Calculated properties

LDA gives Ag2Pd2Ni (P2/m) (remark: doubtful: it includes the strain energy of another functional's geometry) an enthalpy of mixing ΔH_mix from the R-3m end members Pd4Ni and Ag4Ni of -12.94 meV atom⁻¹.

HSE06 predicts that Ag3 Ni2 Pd5 (Pm, #6) (remark: doubtful) has an enthalpy of mixing ΔH_mix from the R-3m end members Pd4Ni and Ag4Ni of 2.267 meV atom⁻¹.